DFT results

Al2As3In(11-20) (P3m1, trigonal), 8.3 Å thick layer by PBE => VBM depth below vacuum 5.21 eV